Compound  Symmetry  Case  Theory  Calculated bandgap [eV]  experimental value
Cu2SrSe2  I4/mmm, no. 139  -  PBEsol0  2.2  -
NbV2Mn3Al6  Imm2  -  HISS  0.3  -
Hg2Cd2SeS2Te  Pm, no. 6  -  optB88-vdW  0.0  -
RuMoCr  Imma, no. 74  -  revTPSS  0.0  -
Ga4InP3As2  R3m, no. 160  ε = +1.5% along [11-20], all other strain components zero  HSE  1.5  -
GaAg3P2O8  C2/m, no. 12  at the lattice parameters of Na3GaP2O8  r2SCANh  2.9  -
Cs3ZnF6  P-1  -  r²SCAN  0.0  -
Au5Mn  P-62m, no. 189  at p = 3 GPa  LDA (VWN)  0.0  -
Mn2B2Si  Cmmm, no. 65  under biaxial strain of -2.4% in the (001) plane  HSE  0.0  -
low-pressure Mg3BN3  -  under biaxial strain of +1% in the (11-20) plane  DFT-LDA  1.4  -
Zn3PbO4  P-4m2, no. 115  -  revTPSS  0.3  -
AuAgSe2  C2/m, no. 12  at the lattice parameters of AgAuS2  r²SCAN  0.0  -
SrBaNH  R3m  -  DSH  3.1  -
AgCuBeGeS4  I-4, no. 82  -  HSE  1.7  -
TeBiI  P3m1, no. 156  -  rVV10  1.0  optical gap 0.39 eV (295 K, absorption)
NiCoLaP2  I-4m2, no. 119  under biaxial strain of +1% in the (001) plane  HSE  0.0  -